{"formula": "Cs2HfBr6 (cesium hexabromohafnate)", "sg": "P-3m1", "xc": "GGA-PBEsol", "remark": "without LO-TO splitting", "top zone-centre optical mode [cm-1]": 198}